crystal; symmetry; system; method; result
BaMgIn3; I-4m2; +0.5% biaxial strain in the (001) plane; r2SCAN; "a 4.863 Å; c 12.57 Å; crystallographic density D_x 5.656 g/cm³; average distance from each atom to its closest neighbor 3.082 Å; distance from barium to the closest atom in its first coordination shell 3.726 Å; longest center-to-vertex distance in the Ba coordination polyhedron 3.973 Å"
La2AgIn3; P3m1; at 3 GPa; r2SCAN; "a 4.862 Å; c 7.781 Å; crystallographic density D_x 7.611 g/cm³; average distance from each atom to its closest neighbor 2.998 Å; distance from indium to the closest atom in its first coordination shell 2.847 Å; longest center-to-vertex distance in the In coordination polyhedron 3.737 Å"
MgZn₂O₃; I4/mmm; 1.5 GPa; r2SCAN; "a 3.000 Å; c 12.71 Å; crystallographic density D_x 5.894 g/cm³; average distance from each atom to its closest neighbor 2.110 Å; distance from oxygen to the closest atom in its first coordination shell 2.099 Å; longest center-to-vertex distance in the O coordination polyhedron 2.133 Å"
ordered AlAs₀.₅Sb₀.₅; I4̄2d; +1.2% (001) biaxial strain; r2SCAN; "a 6.004 Å; c 11.68 Å; crystallographic density D_x 3.953 g/cm³; average distance from each atom to its closest neighbor 2.534 Å; distance from antimony to the closest atom in its first coordination shell 2.672 Å; longest center-to-vertex distance in the Sb coordination polyhedron 2.672 Å"
Rb₂TeS₂; Cmc2₁; +1% (001) biaxial strain; r2SCAN; "a 7.798 Å; length of lattice vector b 10.91 Å; c 7.869 Å; crystallographic density D_x 3.599 g/cm³; average distance from each atom to its closest neighbor 2.830 Å; distance from rubidium to the closest atom in its first coordination shell 3.435 Å"
MgZnO2; I41/amd; -2.25% biaxial strain in the (001) plane; r2SCAN; "a 4.133 Å; c 8.717 Å; crystallographic density D_x 5.429 g/cm³; average distance from each atom to its closest neighbor 2.067 Å; distance from oxygen to the closest atom in its first coordination shell 2.067 Å; longest center-to-vertex distance in the O coordination polyhedron 2.238 Å"
HgAsP; R3m; -; PBEsol; "a 3.390 Å; c 21.50 Å; crystallographic density D_x 7.132 g/cm³; average distance from each atom to its closest neighbor 2.709 Å"
NaAg₂InCl₆; R3; -1.5% (0001) biaxial strain; r2SCAN; "a 6.707 Å; c 18.52 Å; crystallographic density D_x 3.910 g/cm³; average distance from each atom to its closest neighbor 2.576 Å; distance from chlorine to the closest atom in its first coordination shell 2.528 Å; longest center-to-vertex distance in the Cl coordination polyhedron 2.920 Å"